{"formula": "orthorhombic TiMoSi4", "sg": "F222, no. 22", "case": "(110) surface, 6.1 Å slab", "xc": "DFT-LDA", "near-Fermi-level density of states (DOS, window half-width ≈ 0.2 eV) [states/eV per atom]": 0.600}
{"formula": "W2Mo3", "sg": "C2/m", "case": "neutral Mo vacancy (site 1 of 2), 25-atom cell", "xc": "GGA-PBEsol", "near-Fermi-level density of states (DOS, window half-width ≈ 0.4 eV) [states/eV per atom]": 0.579}
{"formula": "InAl3AsSb3", "sg": "R3m", "case": "Cd substituting for In, 1 in 4", "xc": "vdW-DF2", "remark": "doubtful: it includes the strain energy of another functional's geometry", "energy of substitution [eV]": 0.19}
{"formula": "triclinic Be10ZnCdO12", "sg": "P1, no. 1", "xc": "GGA-PBE", "average distance from Cd to its 4 nearest neighbors [angstrom]": 2.097}
{"formula": "Tl3AsSe2S", "sg": "Cm", "xc": "GGA-PBE", "hole eff. mass (directional harmonic avg.) [m_e]": 0.405}
{"formula": "hexagonal Co3Ru", "sg": "P63/mmc, no. 194", "xc": "GGA-PBEsol", "cell length a [angstrom]": 5.013, "c-axis length [angstrom]": 3.999}
{"formula": "hexagonal palladium monoselenide", "sg": "P63/mmc, no. 194", "case": "(11-20) surface, 5.7 Å slab", "xc": "r²SCAN", "electron work function [eV]": 5.03}
{"formula": "Ge3Si3N8", "sg": "Pm", "case": "neutral Ge vacancy (site 2 of 3), 42-atom cell, from the pure elements", "xc": "r²SCAN", "remark": "doubtful: it includes the strain energy of another functional's geometry", "defect formation energy [eV]": 9.28}